Within ωB97X-D3(BJ), gaseous Ru(Me-amd)(NH2NH)(CO)2 (Me-amd: N,N'-dimethylacetamidinate) is found to have an electric dipole magnitude of 3.98 D.
gaseous Fe(C11H16BO2)(C5H5) (C11H16BO2 has SMILES CC1(C)OB([c-]2cccc2)OC1(C)C) (from the crystal with space group P21/c, 4 formula units per primitive cell) was studied in rev-vdW-DF2, where its magnitude of the molecular dipole equals 1.64 D and its mean Fe-C bond length equals 2.035 Å.